DFT results

Compound, Method, Remark, Result
film of V2Ga5 on SiGe(110), r2SCAN with HSE06 band edges, this method failed its lab check, Schottky barrier to the conduction band 0.79 eV; Schottky barrier to the valence band 0.24 eV
"InxAl1−xAs (x = 0.3125)/GaAs1−xSbx (x = 0.3125), coherently strained to (001)-oriented InP", HSE06 + spin-orbit coupling, -, CBO (GaAs0.6875Sb0.3125 relative to In0.3125Al0.6875As) -0.446 eV; VBO (In0.3125Al0.6875As relative to GaAs0.6875Sb0.3125) -0.635 eV; computed E_g(In0.3125Al0.6875As) 1.709 eV; computed E_g(GaAs0.6875Sb0.3125) 0.628 eV
"crystalline Mo3Ag/a-HfO2, interfacial oxygen 7 nm⁻²", r2SCAN with HSE06 band edges, a learned potential made the glass; doubtful, Schottky barrier to the valence band 3.273 eV
gallium phosphate (10-12)/NdPdBi(110) junction, r2SCAN+rVV10 with HSE06 band edges, 4f levels left out, VBO (GaPO4 relative to NdPdBi) -4.35 eV; CBO (GaPO4 relative to NdPdBi) 2.15 eV
"film of gadolinium disilicide on silicon(001), with Zn segregation", r2SCAN with HSE06 band edges, this method failed its lab check; 4f levels left out, Schottky barrier to the conduction band 0.37 eV; Schottky barrier to the valence band 0.75 eV
lead tungstate (001)/indium(101) interface, r2SCAN+rVV10, this method failed a lab check: a work of adhesion's change between two substrates, interfacial work of separation 0.41 J m⁻²; W_ad (capped at 2γ_metal) 0.41 J m⁻²; wetting angle θ 102 degrees
platinum ditelluride/WSSe van der Waals heterostructure, r2SCAN+rVV10 with HSE06 band edges, this method failed a lab check: barrier for holes, VBO (WSSe relative to PtTe2) -0.678 eV
film of MgPd on AlGaN2(0001), r2SCAN with HSE06 band edges, this method failed its lab check, Schottky barrier to the conduction band 1.82 eV; Schottky barrier to the valence band 2.37 eV